## Sn diffusion along the Σ3(112)[11̄0] symmetric tilt GB in fcc Rh
r2SCAN results
remark: this method missed its lab check
E(substitutional Sn) − E(most stable Sn state there): 0.00 eV
ΔE(Sn_Rh–V_Rh) vs. the lowest-energy Sn configuration there: 1.05 eV
ΔE_int for Sn (interstitial or interstitialcy, relative to the most stable Sn state there): 2.60 eV